When Al<sub>3</sub>Rh<sub>2</sub>Ta (P4/mmm) is calculated with MACE-MPA-0 (machine-learned potential), the V/N is 15 Å³/atom.